Calculated properties

Compound  Symmetry  Method  Remark  Result
CaMg3O8 (calcium magnesium oxide)  No. 148  DFT (PBE)  -  average volume per atom 10.8 A^3/atom
YTaO4 (yttrium tantalum oxide)  No. 51  DFT (PBE)  doubtful: it includes the strain energy of another functional's geometry  relative energy vs. Pmn21 ordering 156.9 meV per atom